[HSE06] ScTiIr (space group P-62m), (10-10) facet, 15.0 Å film: calculated band gap = 0.00 eV